formula & space group & method & cell volume per atom [Å3/atom] \\
\hline
SnAuPdCa & #216 & r2SCAN & 20 \\
TlYO3 & R-3 & r2SCAN & 14 \\
InAu₆Ca & #200 & r2SCAN & 20 \\
Zn₂AsI & #122 & r²SCAN+rVV10 & 27 \\
C₁₅H₁₂ClNO₅ & #2 & r²SCAN+rVV10 & 10 \\
Ti₃CTe₃ & #11 & r²SCAN+rVV10 & 20 \\
La₂SiTe & #166 & r²SCAN+rVV10 & 32 \\
C₁₅H₁₄BrNO & #1 & r²SCAN+rVV10 & 10 \\